DFT results

| formula | space group | system | theory | remark | result |
|---|---|---|---|---|---|
| copper | Fm-3m | solute Pd on the (100) surface, unreconstructed vicinal (9 -1 1) surface, steps along [011], terrace width 11.4 Å, one Pd atom per 7.6 Å of step length | RPBE on rescaled PBEsol geometries | the same calculation in r2SCAN+rVV10 missed its lab check | energetic preference for the best step site over the best terrace site (positive for accumulation at steps) 0.06 eV; change in step line energy upon Pd segregation from the terrace to the step edge -8 meV/Å; log₁₀(θ_step/θ_terrace) for the most favorable step and terrace sites in the dilute Boltzmann limit at 25 °C 1.0; log₁₀(θ_step/θ_terrace) for the most favorable step and terrace sites in the dilute Boltzmann limit at 200 °C 0.6; log₁₀(θ_step/θ_terrace) for the most favorable step and terrace sites in the dilute Boltzmann limit at 400 °C 0.4 |
| ruthenium | P63/mmc | solute W on the (0001) surface, close-packed B step with a triangular microfacet, on unreconstructed stepped (01-19) with terraces averaging 10.5 Å wide between alternating A- and B-type steps, one W every 8.1 Å along the step | PBEsol | the same calculation in r2SCAN+rVV10 missed its lab check | energetic preference for the best step site over the best terrace site (positive for accumulation at steps) 0.28 eV; change in step line energy upon W segregation from the terrace to the step edge -34 meV/Å; log₁₀(θ_step/θ_terrace) for the most favorable step and terrace sites in the dilute Boltzmann limit at 25 °C 4.7; log₁₀(θ_step/θ_terrace) for the most favorable step and terrace sites in the dilute Boltzmann limit at 200 °C 3.0; log₁₀(θ_step/θ_terrace) for the most favorable step and terrace sites in the dilute Boltzmann limit at 400 °C 2.1 |
| ruthenium aluminide | Pm-3m | adsorbed atomic Cl on the (110) surface, unreconstructed vicinal (5 4 -1) surface, steps along [1-11], terrace width 10.9 Å, one Cl atom per 10.3 Å of step length | PBEsol | the same calculation in r2SCAN+rVV10 missed its lab check | energetic preference for the best step site over the best terrace site (positive for accumulation at steps) 0.23 eV; change in step line energy upon Cl segregation from the terrace to the step edge -22 meV/Å; log₁₀(θ_step/θ_terrace) for the most favorable step and terrace sites in the dilute Boltzmann limit at 25 °C 3.9; log₁₀(θ_step/θ_terrace) for the most favorable step and terrace sites in the dilute Boltzmann limit at 200 °C 2.4; log₁₀(θ_step/θ_terrace) for the most favorable step and terrace sites in the dilute Boltzmann limit at 400 °C 1.7 |
| titanium nitride | Fm-3m | adsorbed atomic F on the (100) surface, unreconstructed vicinal (501) surface, steps along [010], terrace width 10.5 Å, one F atom per 8.4 Å of step length | r²SCAN+rVV10 on rescaled PBEsol geometries | this method missed its lab check | energetic preference for the best step site over the best terrace site (positive for accumulation at steps) 0.95 eV; change in step line energy upon F segregation from the terrace to the step edge -112 meV/Å; log₁₀(θ_step/θ_terrace) for the most favorable step and terrace sites in the dilute Boltzmann limit at 25 °C 16.1; log₁₀(θ_step/θ_terrace) for the most favorable step and terrace sites in the dilute Boltzmann limit at 200 °C 10.1; log₁₀(θ_step/θ_terrace) for the most favorable step and terrace sites in the dilute Boltzmann limit at 400 °C 7.1 |
| tungsten | Im-3m | adsorbed atomic O on the (110) surface, unreconstructed vicinal (5 4 -1) surface, steps along [1-11], terrace width 11.6 Å, one O atom per 8.2 Å of step length | RPBE on rescaled PBEsol geometries | the same calculation in r2SCAN+rVV10 missed its lab check | energetic preference for the best step site over the best terrace site (positive for accumulation at steps) 0.45 eV; change in step line energy upon O segregation from the terrace to the step edge -54 meV/Å; log₁₀(θ_step/θ_terrace) for the most favorable step and terrace sites in the dilute Boltzmann limit at 25 °C 7.6; log₁₀(θ_step/θ_terrace) for the most favorable step and terrace sites in the dilute Boltzmann limit at 200 °C 4.8; log₁₀(θ_step/θ_terrace) for the most favorable step and terrace sites in the dilute Boltzmann limit at 400 °C 3.4 |